Q: What does HSE06-D3(BJ)//r2SCAN+rVV10 give for the reaction H* + H* → H2(g) (recombinative desorption) at two top atoms that face each other across a trough (Al-H and As-H) on AlAs(110), otherwise clean (lateral cell size 1.36 nm²) (remark: its k-points omit Γ, so the gap may be too wide)?
A: The vacuum-aligned lowest empty level of the slab after reaction and purge of any gaseous product is -3.79 eV.

Q: What does HSE06-D3(BJ)//r2SCAN+rVV10 give for the etch step (*Ge)2(*GeH)Ge(SH) + HBr(g) → (*Ge)2(*GeH)GeBr + H2S(g) (HBr replacing SH) on SH/H-terminated Ge(100)-(2×1) (one of each per dimer, all SH on one side of the row) (the Ge whose 2.27 Å bond is severed, initially bonded to S (2.27 Å) and Ge (2.45, 2.46, 2.51 Å), simulation cell of 1.28 nm²) (remark: its k-points omit Γ, so the gap may be too wide)?
A: The vacuum-aligned lowest unoccupied level of the product slab, free of gaseous products is -3.94 eV.

Task: estimate the HSE06-D3(BJ)//r2SCAN+rVV10 result for the reaction N-H* + Ti(C5Me5)(OMe)3 → N-Ti(C5Me5)(OMe)2* + MeOH (first ligand exchange) on (0001) surface of β-Si3N4 covered with NH2 (6.0 nm⁻²) and NH (6.0 nm⁻²) (lateral cell size 1.50 nm²).
Answer: vacuum-aligned lowest empty level of the slab after reaction and purge of any gaseous product -0.97 eV

Task: estimate the HSE06-D3(BJ)//r2SCAN+rVV10 result for the reaction Zn-O-H* + Ti(OMe)4 → Zn-O-Ti(OMe)3* + MeOH (next cycle's ligand exchange; following O-H* + ZnMe2 → O-ZnMe* + CH4 and then O-ZnMe* + H2O → O-Zn(OH)* + CH4; the grafted Zn is bonded to one O and one OH of the surface) on α-cristobalite SiO2(101) with 4.9 single silanols per nm² (1.63 nm² cell).
Answer: vacuum-aligned lowest empty level of the slab after reaction and purge of any gaseous product -1.65 eV

Q: What does r2SCAN+rVV10 give for the reaction O-H* + O-InMe2* → (O)2InMe* + CH4 (later ligand exchange; following O-H* + InMe3 → O-InMe2* + CH4; the grafted In is bonded to one O and one OH of the surface) on Si(100)-2×1 surface with one OH and one H per dimer and all OH groups aligned on one side of the row (lateral cell size 1.18 nm²) (remark: its k-points omit Γ, so the gap may be too wide)?
A: The vacuum-aligned lowest empty level of the slab after reaction and purge of any gaseous product is -3.00 eV.